First-principles data

formula	symmetry	system	functional	remark	result
Si2GeC3	Cm, no. 8	under biaxial strain of +0.8% in the (100) plane	r²SCAN	doubtful	mean electron effective mass 0.40 m_e
NbWCo10	P312, no. 149	under 1.5 GPa	r²SCAN	-	net magnetic moment 1.15 μB/atom